Task: estimate the harmonic transition-state theory on rev-vdW-DF2 result for surface decomposition of NH3* to NH2* + H* on the Al termination of RuAl(100) (remark: this method missed its lab check on barriers).
Answer: 200 °C forward rate constant, log10(k/s⁻¹) 3.6, 300 °C forward rate constant, log10(k/s⁻¹) 5.1, 400 °C forward rate constant, log10(k/s⁻¹) 6.2, log10 of the reverse reaction rate per site in s⁻¹ at unit coverages and 300 °C 1.7 and log₁₀ of the surface reaction probability per collision from the gas phase at 300 °C -2.8

Q: What does ωB97X-D3(BJ) give for gaseous Ti(iPr)Cl3⁻ (doublet, anion of: trichloro(isopropyl)titanium)?
A: The widest Cl–Ti–Cl angle is 116 °.

Task: estimate the DD-r2SCAN result for Be_Hf in monoclinic HfO2 (net spin 0 μB at charge 0 and 1 μB at charge -1, in a metastable form at charge -1) (remark: it has rearranged away from the named sites; the same atoms are lower as another defect; one charge is never the lowest (negative U); from an extrapolated curve; such values missed their lab check).
Answer: reorganisation energy λ for q = 0, starting at the q = -1 equilibrium geometry 3.18 eV

Q: What does HSE06 hybrid DFT give for K on Si's site in diamond cubic Si in Fd-3m (with the pure elements as reservoirs) (remark: not converged with the cell's size; not checked against measurements)?
A: The formation energy in the -1 charge state with the Fermi level at the valence band maximum is 5.99 eV.

Task: estimate the RPBE//rev-vdW-DF2 result for the elementary step CH3F* + * → CH3* + F* on W(110).
Answer: transition-state energy relative to the adsorbed reactant 0.87 eV and transition-state energy relative to the gas-phase reactant 0.96 eV

Task: estimate the transition-state theory on ωB97M-V//PBE0-D3(BJ) result for the gas-phase reaction Zn(OMe)2 + HF → ZnF(OMe) + MeOH (remark: not checked against measurements; the saddle lies below the separated products; the reactants first form a complex; the barrier from the reactants' complex may be much higher).
Answer: log10 of the pseudo-first-order rate coefficient (s⁻¹) at 400 °C under 100 Pa of the co-reactant 6.6

Task: estimate the transition-state theory on rev-vdW-DF2//r2SCAN+rVV10 result for the reaction O-H* + SiH3(NiPr2) → O-SiH2(NiPr2)* + H2 (SiH3(NiPr2) = (diisopropylamino)silane) on a-SiO2 (4.1 OH/nm²) (1.45 nm² cell, gas at 10 Pa) (remark: this method missed its lab check on sticking probabilities; one patch of a glass that a learned potential made; the adsorbed and transition states count from slightly different forms of the surface; the slab has a lower form; with estimated vibrations).
Answer: log10 of net reaction events per site per second at 150 °C, disregarding competing reactions -10.0, log10 of net reaction events per site per second at 250 °C, disregarding competing reactions -8.6, log10 of net reaction events per site per second at 350 °C, disregarding competing reactions -7.7 and log10 of net reaction events per site per second at 450 °C, disregarding competing reactions -7.0

Task: estimate the ωB97M(2)//PBE0-D3(BJ) result for the gas-phase reaction ZrMe2 → ZrMe + Me (remark: not checked against measurements; a ground state's spin is unsure).
Answer: BDE_298 291.3 kJ/mol

Task: estimate the r2SCAN meta-GGA result for an O atom (bonded to 1 In and 2 Ga; 3.97 Å from the defect) at an O vacancy (charge +2; the missing O was bonded to 2 In and 2 Zn; nearest metals In at 2.0 Å, In at 2.2 Å, Zn at 2.7 Å, Zn at 3.2 Å and Zn at 3.7 Å) in In-Ga-Zn oxide (amorphous, 1:3:2 metal atomic ratio) (remark: not checked against measurements; a learned potential made the glass; without the cell's charged background, about 0.2 eV higher per unit of positive charge; with the core hole its sign may differ).
Answer: O 1s BE shift (initial state only) vs. mean O BE of the defect-free film 0.34 eV and initial-state O 1s core-level shift (CLS) from the same atom's binding energy in the pristine structure 0.14 eV

Task: estimate the r2SCAN+rVV10 result for the reaction Si-O + H2O → Si-OH + H-O of one molecule with one Si-O bond in Al2SiO5 with an amorphous structure (at one 1.61 Å bond picked for a low product, with the attacked Si bonded to 4 O, and the leaving O to 1 Si and 1 Al at an angle of 113° to the bond, at the transition state) (remark: a learned potential made the glass; other bonds change too; the highest of 2 saddles; a higher saddle may lie on the way).
Answer: Bader atomic charge Q of the attacked silicon centre 3.22 e, Bader charge of the leaving oxygen -1.54 e, q_Bader(O of the molecule) -1.37 e and q_Bader(transferred H) 0.64 e

Q: What does ωB97M-V/SMD//B3LYP-D4 give for the aqueous Si(OSiH3)(OH)2-OSiH3 + HF reaction (Si–O cleavage, SiO2 cluster model) (no further explicit waters, etchant at 1 mol/L, associative path) (remark: this method missed its lab check; the change with temperature is unreliable)?
A: The Δ‡G at 80 °C (greatest increase from the reactants or any preceding local minimum) is 106.1 kJ/mol and the log10 of the reaction rate per bond in 1/s from the Eyring equation at 80 °C with 1 M etchant is -2.8.

Task: estimate the LAK on r2SCAN geometries result for a Zn atom (bonded to 4 O at 1.90 to 2.05 Å) (the lower in coupling of 2 such) in amorphous InZnO_x (In/Zn = 1/3) (defect-free, quenched sample 3) (remark: such values missed their lab check; a learned potential made the glass).
Answer: zinc-67 quadrupolar coupling C_Q -26.7 MHz